With r2SCAN, we obtain for an O atom (bonded to 1 Ga and 2 Zn; 3.79 Å from the defect) at interstitial H (charge +1; as a hydroxyl; nearest metals Ga at 2.4 Å, Zn at 2.5 Å, Zn at 2.7 Å, Zn at 2.7 Å and Zn at 3.2 Å) in amorphous InGaZnO4 with a low mass density of 4.75 g cm⁻³ (remark: not checked against measurements; a learned potential made the glass; without the cell's charged background, about 0.2 eV higher per unit of positive charge; with the core hole its sign may differ) an initial-state oxygen 1s core-electron binding energy minus its mean value in the film without defects of -0.64 eV and an initial-state O 1s core-level binding energy shift relative to the same atom in the defect-free structure of 0.13 eV.
With r2SCAN, we obtain for an O atom (bonded to 4 Zn; 2.74 Å from the defect) at an O vacancy holding one H (charge -1; as H on metal; the missing O was bonded to 4 Zn; nearest metals Zn at 1.1 Å, Zn at 1.6 Å, Zn at 2.2 Å, Zn at 3.2 Å and Zn at 3.3 Å) in amorphous In-Ga-Zn oxide (In:Ga:Zn = 1:1:4) (remark: not checked against measurements; a learned potential made the glass; metals trap two of the electrons, and in HSE06 such forms are almost never as stable as charge +1; includes a lasting rearrangement of the glass; without the cell's charged background, about 0.2 eV higher per unit of positive charge; with the core hole its sign may differ) an initial-state oxygen 1s core-electron binding energy minus its mean value in the film without defects of -0.17 eV and an initial-state O 1s core-level binding energy shift relative to the same atom in the defect-free structure of 0.04 eV.